DFT results

| Crystal | Space group | System | Functional | Remark | Result | lab value |
|---|---|---|---|---|---|---|
| Y$_3$Ni$_{25}$ intermetallic | P$\bar{3}$m1 | - | DFT (r2SCAN) | the magnetic order is undecided | net spin moment 0.47 Bohr magnetons per atom | - |
| hexagonal VSi$_2$ | - | (11$\bar{2}$1) slab | DFT (r2SCAN) | - | WF 4.42 eV | VSi2 (P6222): work function 3.2 eV (298 K) |
| Zr$_4$Mn$_3$Fe$_3$Ni$_2$ intermetallic | C2/m | - | DFT (r2SCAN) | - | largest atomic magnetic moment 3.26 Bohr magnetons; saturation magnetisation μ_0M_s 0.81 T; abs(P(E$_F$)) 16 %; ferromagnetic stabilization energy relative to the lowest competing magnetic order 30 meV per magnetic atom | - |
| Bi$_6$Cu$_5$O$_{12}$ (bismuth copper oxide) | P$\bar{1}$ | (001) slab | r2SCAN+U+rVV10 | - | surface formation energy 0.34 J m-2 | - |